According to rev-vdW-DF2, Ge4S2TeSe (space group Cm) has a crystal density of 4.949 g/cm^3, a mean NN distance of 2.507 Å, a lattice constant a of 8.909 Å, a b-axis length of 7.733 Å, a cell parameter along the c axis of 11.80 Å and a conventional unit-cell parameter β of 112.1 degrees. According to DFT-PBEsol, PbZnSSe (space group P3m1) (remark: doubtful: it includes the strain energy of another functional's geometry) has a formation energy per atom of -0.47 eV/atom.